formula & space group & method & result \\
\hline
Cs₂CN₂ & Immm, orthorhombic & r2SCAN+SOC & hole-band spin splitting 0.00 meV; valence-band linear Rashba/Dresselhaus spin-splitting coefficient 0.00 eV Å; spin-splitting energy ΔE (CB) 0.00 meV; conduction-band spin-splitting coefficient α 0.00 eV Å \\
Tl₂S₅ & P2₁2₁2₁, orthorhombic & r2SCAN+rVV10 & thallium 6s occupation number per atom 1.9; Tl 6s-band center vs. VBM (occupied states) -4.27 eV; thallium 6p occupation number per atom 0.9; sulfur 3p occupation number per atom 4.2; S 3p-band center vs. VBM (occupied states) -3.40 eV \\
LaNiSi & P-6m2, hexagonal & DFT (r2SCAN) & V/N 20.6 A^3/atom \\
Ti₈AuSn₂ & C2/m, monoclinic & DFT (r2SCAN) & maximum local spin magnetic moment μ_spin within a sphere 0.90 μ_B \\
LiTlBiCl5 & C2/c & r2SCAN+rVV10 & V/N 29.0 A^3/atom \\
CuAl₅Te₈ & C2, monoclinic & hybrid DFT (HSE06) & calculated band gap 1.64 eV \\
La₄NiAl₃O₁₂ & I4/mmm, tetragonal & r2SCAN+U & formation enthalpy -3.37 eV atom⁻¹ \\
Mg₂Pt₃Al₅ & Cmc2₁, orthorhombic & DFT (r2SCAN) & reflectance (λ = 450 nm) 58 %; reflectance (λ = 550 nm) 66 %; reflectance (λ = 633 nm) 66 %; reflectance (λ = 650 nm) 67 % \\
MgNi₅Zn₄ & P4/mmm, tetragonal & DFT (r2SCAN) & mean atoms-in-molecules (AIM) charge on Mg 1.55 e; mean atoms-in-molecules (AIM) charge on Ni -0.49 e; mean atoms-in-molecules (AIM) charge on Zn 0.22 e \\
Ti2CO & R3m & DFT (r2SCAN) & compression modulus 238 GPa \\
FeNbTe₂ & Pmna, orthorhombic & r2SCAN+rVV10 & Fe-3d N(EF) per eV per Fe atom 0.44; Nb-4d N(EF) per eV per Nb atom 0.69; Te-5s N(EF) per eV per Te atom 0.006; Te-5p N(EF) per eV per Te atom 0.13 \\
Y4CoGa3 & Pmm2 & DFT (r2SCAN) & formation enthalpy -0.54 eV atom⁻¹ \\
LaPt₂Ga & Pnma, orthorhombic & DFT (r2SCAN) & lanthanum 5d occupation number per atom 2.1; barycentre of the filled part of the La 5d band referenced to the Fermi energy -3.05 eV; lanthanum 4f occupation number per atom 0.2; barycentre of the filled part of the La 4f band referenced to the Fermi energy -2.33 eV; platinum 5d occupation number per atom 9.0; barycentre of the filled part of the Pt 5d band referenced to the Fermi energy -3.27 eV \\
Hf5NbSi4 & P4/m & DFT (r2SCAN) & mean Hf Bader volume 15.3 Å3; mean Nb Bader volume 18.4 Å3; mean Si Bader volume 20.2 Å3 \\
Ba₅In₂Sb₆ & Pbam, orthorhombic & r2SCAN+rVV10 & formation enthalpy -1.05 eV atom⁻¹ \\
Zn₆GaAl₅ & Cmmm, orthorhombic & DFT (r2SCAN) & imaginary part of the dielectric constant due to interband transitions at 0.5 eV 72; imaginary part of the dielectric constant due to interband transitions at 0.75 eV 32; imaginary part of the dielectric constant due to interband transitions at 1 eV 15; imaginary part of the dielectric constant due to interband transitions at 1.25 eV 9.5; imaginary part of the dielectric constant due to interband transitions at 1.5 eV 9.2; imaginary part of the dielectric constant due to interband transitions at 2 eV 33 \\